Computed values

With LAK on r2SCAN geometries, we obtain for an In atom (bonded to 6 O at 2.16 to 2.25 Å) in amorphous In-Zn oxide (In:Zn = 1:1) (defect-free, quenched sample 3) (remark: such values missed their lab check, which had only other elements; a learned potential made the glass) a quadrupole coupling C_Q of ¹¹⁵In of 121 MHz.
With harmonic transition-state theory on optB88-vdW//rev-vdW-DF2, we obtain for HCO* → CH* + O* on Ir(211) (remark: the same calculation in rev-vdW-DF2 missed its lab check on barriers) a log10 of the forward rate constant in s⁻¹ (200 °C) of 0.8, a log10 of the forward rate constant in s⁻¹ (300 °C) of 2.8, a log10 of the forward rate constant in s⁻¹ (400 °C) of 4.2 and a log10 of the backward rate constant in s⁻¹ (300 °C, per site at unit coverages) of -0.2.